Simulation summary

formula	system	functional	remark	result
SiCl<sub>3</sub>/NbSi<sub>2</sub>(10-12) (Si-terminated)	-	RPBE//rev-vdW-DF2	the same calculation in rev-vdW-DF2 missed its lab check	ΔE<sub>f</sub> (vs. HCl(g), SiH<sub>4</sub>(g), H<sub>2</sub>(g)) -2.08 eV
OH adsorbed on Ir(111) with an F precoverage of 13.6 nm⁻²	A = 1.03 nm²	RPBE//rev-vdW-DF2	the same calculation in rev-vdW-DF2 missed its lab check on clean surfaces	formation energy relative to H<sub>2</sub>O(g) and H<sub>2</sub>(g) 0.48 eV; ΔE<sub>ads</sub> relative to the clean surface (positive = weaker adsorption) -0.19 eV
water molecule taken up intact or as two OH groups by an amorphous oxide of indium, gallium and zinc in the atomic ratio 2:1:2	at a site beside a void where it rests at charge 0 as two hydroxyls, with O bonded to Zn at 2.09 Å, In at 2.25 Å, In at 2.29 Å, and O bonded to Zn at 1.95 Å, In at 2.30 Å, Fermi level at the conduction band minimum, against water vapour	HSE	a learned potential made the glass; not checked against measurements, and a related check on crystals missed; without dispersion; one site in one model	charged-state formation energy (q = 0) -1.14 eV
O vacancy near the interface of a-HfO<sub>2</sub> on ML WS<sub>2</sub>	3-coordinate site (bonded to Hf) in a-HfO<sub>2</sub>, 2.1 Å away from interface 1, electron chemical potential at the single-layer WS<sub>2</sub> VBM, O<sub>2</sub> molecules as reservoir	HISS	one site in one model; a lower structure may be missing; not checked against measurements	ΔH<sub>f</sub> (q = +2) 0.34 eV
O vacancy near where Al<sub>2</sub>O<sub>3</sub> meets the cation-terminated (001) face of In<sub>0.5</sub>Ga<sub>0.5</sub>As	4.5 Å into the amorphous Al2O3 from interface 2, the lower cation-terminated (001) face of In0.5Ga0.5As against Al2O3, at a site bonded to 3 Al, Fermi level at the VBM of In0.5Ga0.5As, against O2 molecules	HSE	one site in one model; a lower structure may be missing; not checked against measurements	ΔH<sub>f</sub> (q = +2) 2.68 eV
Ti(CH3NCH2) adsorbed on Si-terminated TiSi(210) (axes b < c < a)	-	rev-vdW-DF2	this method missed its lab check	energy of formation from Ti(s), CH<sub>4</sub>(g), NH<sub>3</sub>(g) and H<sub>2</sub>(g) 1.73 eV
SiOC(CH<sub>3</sub>)(CHC(CH<sub>3</sub>)(O)) on CoSi<sub>2</sub>(111) terminated by silicon	-	optB88-vdW//rev-vdW-DF2	the same calculation in rev-vdW-DF2 missed its lab check	formation energy relative to CH<sub>4</sub>(g), H<sub>2</sub>O(g), SiH<sub>4</sub>(g) and H<sub>2</sub>(g) 3.86 eV
adsorbed CH<sub>2</sub>CHCH on Ni(111)	-	r2SCAN+rVV10//rev-vdW-DF2	the same calculation in rev-vdW-DF2 missed its lab check	formation energy relative to CH<sub>4</sub>(g) and H<sub>2</sub>(g) 2.77 eV
Al(CH<sub>3</sub>)<sub>3</sub>F* on γ-TiAl(110) with Al termination	-	RPBE//rev-vdW-DF2	the same calculation in rev-vdW-DF2 missed its lab check	energy of formation from Al(s), CH<sub>4</sub>(g), HF(g) and H<sub>2</sub>(g) 0.37 eV
nitrogen incorporated in place of oxygen in an amorphous oxide of In, Ga and Zn in the atomic ratio 1:1:2	O site originally coordinated by Ga (1.83 Å) and three Zn (1.95, 1.97, 2.05 Å), E<sub>F</sub> at the CBM, referenced to ½N<sub>2</sub> and ½O<sub>2</sub>	DD-PBE0	a learned potential made the glass; not checked against measurements, and a related check on crystals missed; a single hole may be bound too weakly; one site in one model	charged-state formation energy (q = 0) 5.04 eV
N on O's site in amorphous In-Zn oxide (In:Zn = 1:5)	at an O site originally bonded to Zn at 2.00 Å, Zn at 2.11 Å, In at 2.15 Å, In at 2.21 Å, Fermi level at the conduction band minimum, against ½N2 and ½O2	HSE	a learned potential made the glass; not checked against measurements, and a related check on crystals missed; one site in one model	charged-state formation energy (q = +1) 4.98 eV; charged-state formation energy (q = -1) 4.23 eV
CCHCHCHCH ring adsorbed on Hf/N-terminated HfN(100)	-	optB88-vdW//rev-vdW-DF2	the same calculation in rev-vdW-DF2 missed its lab check; the program warned about an electronic state	formation energy relative to CH<sub>4</sub>(g) and H<sub>2</sub>(g) 4.54 eV
adsorbed PO on Mo(321)	-	optB88-vdW//rev-vdW-DF2	the same calculation in rev-vdW-DF2 missed its lab check	ΔE<sub>f</sub> (vs. H<sub>2</sub>O(g), PH<sub>3</sub>(g), H<sub>2</sub>(g)) -3.00 eV
an O vacancy near the interface of amorphous Al2O3 on bixbyite In2O3(001)	1.9 Å into the amorphous Al2O3 from interface 2, at a site bonded to 3 Al, Fermi level at the VBM of bixbyite In2O3, against O2 molecules	HISS	one site in one model; not checked against measurements	ΔH<sub>f</sub> (q = +1) 1.85 eV; ΔH<sub>f</sub> (q = 0) 6.44 eV
WO((CH3)3CN) adsorbed on W(110)	-	rev-vdW-DF2	this method missed its lab check	formation energy referenced to solid W and gas-phase CH<sub>4</sub>, NH<sub>3</sub>, H<sub>2</sub>O and H<sub>2</sub> 0.49 eV
interstitial fluorine in low-density amorphous InGaZnO<sub>4</sub> (5.53 g/cm³)	fluoride site in the -1 state, F–cation distances 1.92 Å (Zn), 2.02 Å (Zn), 2.39 Å (In), E<sub>F</sub> at the CB edge, w.r.t. ½F<sub>2</sub>	HSE	a learned potential made the glass; not checked against measurements; one site in one model	charged-state formation energy (q = -1) -3.45 eV
interstitial H in amorphous In-Ga-Zn oxide (In:Ga:Zn = 1:1:4)	mean over 5 sites with 1 In + 2 Zn around the hydroxyl's O, Fermi level at the conduction band minimum, against ½H2	HSE	a learned potential made the glass; not checked against measurements	charged-state formation energy (q = +1) -0.59 eV
adsorbed CH<sub>3</sub>C(CH<sub>2</sub>)CH<sub>2</sub> on Al/Rh-terminated RhAl(110)	-	optB88-vdW//rev-vdW-DF2	the same calculation in rev-vdW-DF2 missed its lab check	formation energy relative to CH<sub>4</sub>(g) and H<sub>2</sub>(g) 2.78 eV
substitutional F on the O site in amorphous In-Zn-O (In:Zn = 1:1)	O site originally coordinated by Zn (1.93 Å) and three In (2.11, 2.13, 2.62 Å), E<sub>F</sub> at the CBM, referenced to ½F<sub>2</sub> and ½O<sub>2</sub>	HSE06 (relaxed in HSE06)	a learned potential made the glass; not checked against measurements; one site in one model	charged-state formation energy (q = +1) -1.11 eV; charged-state formation energy (q = -1) 1.70 eV
CHC adsorbed at the Ru/Si-terminated (110) face of CsCl-type RuSi	-	r2SCAN+rVV10//rev-vdW-DF2	the same calculation in rev-vdW-DF2 missed its lab check	formation energy relative to CH<sub>4</sub>(g) and H<sub>2</sub>(g) 3.53 eV
interstitial H near the interface of amorphous SiO2 on amorphous InGaZnO4	5.3 Å into the amorphous InGaZnO4 from interface 1, bonded to 1 O at charge +1, bonded to 1 Ga at charge -1, Fermi level at the VBM of amorphous InGaZnO4, against H2 molecules	r²SCAN	one site in one model; not checked against measurements	ΔH<sub>f</sub> (q = +1) -2.00 eV; ΔH<sub>f</sub> (q = -1) 3.03 eV
oxygen interstitial defect in a-In-Ga-O, In/Ga = 3/1	site whose q = 0 relaxed structure is a peroxide, cation distances 1.90 Å (Ga), 2.24 Å (In) and 2.45 Å (In) for one O, 2.18 and 2.28 Å (both In) for the other, n-type limit with E<sub>F</sub> at the CBM, ½O<sub>2</sub> reservoir	HSE06 (relaxed in HSE06)	a learned potential made the glass; not checked against measurements, and a related check on crystals missed; one site in one model	charged-state formation energy (q = 0) 0.89 eV; charged-state formation energy (q = -1) 0.90 eV; charged-state formation energy (q = -2) -0.34 eV
Ru(Me-amd)(CO) adsorbed on Ru(10-11)	Me-amd: N,N'-dimethylacetamidinate	RPBE//rev-vdW-DF2	the same calculation in rev-vdW-DF2 missed its lab check; close to its periodic image, so may depend on the cell's size	formation energy referenced to solid Ru and gas-phase CH<sub>4</sub>, NH<sub>3</sub>, H<sub>2</sub>O and H<sub>2</sub> 6.91 eV
Hf interstitial (Hf_i) near the interface, m-HfO<sub>2</sub>(001) on a-SiO<sub>2</sub>	1.1 Å into the amorphous SiO2 from interface 2, bonded to 5 O at charge +4, bonded to 6 O at charge -2, Fermi level at the VBM of monoclinic HfO2, against hcp Hf	HISS	one site in one model; includes a wider rearrangement of the stack; the defect moves or rebonds away from this site; not converged with the cell's size; a hybrid's energy for a metal is a doubtful reference; not checked against measurements	ΔH<sub>f</sub> (q = +4) -17.30 eV
SiHOH/Mo<sub>3</sub>Si(110) (Si-terminated)	-	rev-vdW-DF2	this method missed its lab check; some starts fell apart, so it may be short-lived	ΔE<sub>f</sub> (vs. H<sub>2</sub>O(g), SiH<sub>4</sub>(g), H<sub>2</sub>(g)) -1.74 eV
COOH adsorbed on RhSi(011) (MnP type, b < a < c setting) with Si termination	-	rev-vdW-DF2	this method missed its lab check	ΔE<sub>f</sub> (vs. H<sub>2</sub>O(g), CH<sub>4</sub>(g), H<sub>2</sub>(g)) 1.12 eV
interstitial O in amorphous In2O3	at a site where it rests at charge 0 as a peroxide ion, with O bonded to In at 2.15 Å, In at 2.40 Å, and O bonded to In at 2.20 Å, In at 2.23 Å, In at 2.26 Å, Fermi level at the conduction band minimum, against ½O2	DD-PBE0	a learned potential made the glass; not checked against measurements, and a related check on crystals missed; one site in one model	charged-state formation energy (q = 0) 0.99 eV; charged-state formation energy (q = -2) -0.36 eV
interstitial F in amorphous In-Ga-Zn oxide (In:Ga:Zn = 3:1:2)	at a site where it rests at charge -1 as a fluoride ion, with F bonded to Ga at 1.83 Å, In at 2.24 Å, Fermi level at the conduction band minimum, against ½F2	r²SCAN	a learned potential made the glass; not checked against measurements; one site in one model	charged-state formation energy (q = -1) -2.97 eV
interstitial O<sub>2</sub> in amorphous InGaZnO_x (In:Ga:Zn = 3:2:1)	void-adjacent site where it sits as triplet O<sub>2</sub> in charge state 0, neither O bonded to a metal, E<sub>F</sub> at the CBM, relative to O<sub>2</sub> gas	DD-PBE0	a learned potential made the glass; not checked against measurements, and a related check on crystals missed; without dispersion; one site in one model; includes a lasting rearrangement of the glass	charged-state formation energy (q = -2) -0.36 eV
fluorine incorporated in place of oxygen in an amorphous oxide of In, Ga and Zn in the atomic ratio 5:1:6	oxygen position formerly bound to four zinc atoms at 1.91, 1.93, 1.94 and 1.98 Å, Fermi level at the bottom of the conduction band, relative to half a molecule each of F<sub>2</sub> and O<sub>2</sub>	HSE	a learned potential made the glass; not checked against measurements; one site in one model; in a larger cell the conduction band may take its electrons	charged-state formation energy (q = -1) 0.11 eV
Ni(CO)<sub>2</sub> adsorbed on Ni-terminated δ-Ni<sub>2</sub>Si(100) (axes b < a < c)	-	optB88-vdW//rev-vdW-DF2	the same calculation in rev-vdW-DF2 missed its lab check	energy of formation from Ni(s), CH<sub>4</sub>(g), H<sub>2</sub>O(g) and H<sub>2</sub>(g) 2.10 eV
CF3C(O)CC(CF)O adsorbed on Cu(111)	-	RPBE//rev-vdW-DF2	the same calculation in rev-vdW-DF2 missed its lab check	formation energy relative to H<sub>2</sub>O(g), CH<sub>4</sub>(g), HF(g) and H<sub>2</sub>(g) 13.62 eV